Formula, System, Functional, Remark, Result
SiH(CH3)3* dissociation to Si(CH3)3* + H* on CH3/Mo(110) with 7.1 CH3 species/nm², 1.12 nm² surface supercell, rev-vdW-DF2, this method missed its lab check on clean surfaces' barriers; any barrier to entering the layer is left out, energy of the transition state relative to the gas-phase reactant 0.15 eV
reaction Ti(CH3)2Cp2* → Ti(CH2)(CH3)Cp2* + H* on Si-terminated C54-TiSi2(111) precovered with 5.5 I per nm², 1.82 nm² surface supercell, rev-vdW-DF2, "this method missed its lab check on clean surfaces' barriers; the layer rearranges into a higher form than its reference, and a lower one may exist", "energy of the transition state relative to the gas-phase reactant 0.84 eV; energy of the transition state less that on the clean surface, both relative to the gas 1.03 eV"
the reaction CH3OH* → CH2OH* + H* on Ru(10-15) precovered with 1.8 (Cp) per nm², 1.69 nm² cell, optB88-vdW//rev-vdW-DF2, "the same calculation in rev-vdW-DF2 missed its lab check on clean surfaces' barriers; the barrier may be too high, as the path starts above the reactants' lowest state; any barrier to entering the layer is left out", energy of the transition state relative to the gas-phase reactant -0.06 eV
reaction (CH3)2NNH2* → N(CH3)2* + NH2* on Ir(111) precovered with 2.5 Me-amd per nm², "1.61 nm² cell, Me-amd: N,N'-dimethylacetamidinate", rev-vdW-DF2, this method missed its lab check on clean surfaces' barriers; any barrier to entering the layer is left out, energy of the transition state relative to the gas-phase reactant -0.82 eV